| compound | space group | case | method | remark | result |
|---|---|---|---|---|---|
| tetragonal Mn2FeAl3 | P4/mmm, No. 123 | -2% biaxial strain in the (001) plane | PBEsol | - | mean atomic volume 12 Å³/atom |
| K2ZnCl4 | C2/m | - | SevenNet-0+D3(BJ) (machine-learned potential) | - | G_VRH 9.59 GPa; VRH-averaged elastic modulus E 25.07 GPa; Poisson's ratio from the Hill-averaged bulk and shear moduli 0.307; v_L (polycrystal) 3.554 km s⁻¹; transverse wave speed c_T in a polycrystalline solid 1.876 km s⁻¹; Debye temperature from elastic constants 214.0 K |
| Au2Pt7 | P-31m | on the lattice of Ru2Pt7 | rMS-RPBEl | - | calculated energy band gap 0.0 eV |
| Cu2ZnZrSe4 | I-42m | - | SCAN+rVV10 | doubtful | hole effective mass (harmonic mean over directions) 1.891 mₑ |
| tetragonal Ru2Co2Ag | I4mm, No. 107 | - | PET-OMat-S (machine-learned potential) | - | G_VRH 84.20 GPa; VRH-averaged elastic modulus E 216.9 GPa; C11 325.1 GPa; C12 77.60 GPa; C13 130.1 GPa; C33 218.8 GPa |
| monoclinic BaBiF6 | C2/m, No. 12 | - | LDA | - | E_form -3.1 eV/atom |
| FePSe | P21/c | - | r²SCAN | - | mean atomic volume 14 Å³/atom |
| hexagonal Mg2LaZnAs3 | P63/mmc, No. 194 | - | PET-OMAD-S+D3(BJ) (machine-learned potential) | - | G_VRH 24.28 GPa; VRH-averaged elastic modulus E 64.24 GPa; C11 95.88 GPa; C12 45.18 GPa; C13 38.18 GPa; C33 108.7 GPa |